DFT results

Crystal; System; Functional; Minimum nonbonded F(ads)···Si(surf) distance [Å]; Largest C-F bond length change, adsorbed minus free molecule [Å]; Maximum adsorption-induced C–C bond length change [Å]
C2F6 adsorbed on silanol-terminated α-cristobalite SiO2(101), 4.9 single (non-geminal) silanols per nm²; not dissociated, surface concentration 0.61E14 cm-2; r2SCAN+rVV10; 3.28; -0.003; 0.003